Simulation summary

TM run on AuAsS [Pnma] finished: calculated band gap = 0.00 eV
QSGW run on AlN [Fm-3m], -3% biaxial strain in the (110) plane, other dimensions held finished: calculated band gap = 6.90 eV [experiment: unstrained AlN (phase not stated): band gap = 6.2 eV (298 K, second group's measurement, ±0.1 eV, optical absorption)]
r2SCAN meta-GGA run on IrAu3 [I4/mmm] finished: calculated band gap = 0.00 eV
HSEsol run on HgBi2 [P-3m1] finished: calculated band gap = 0.00 eV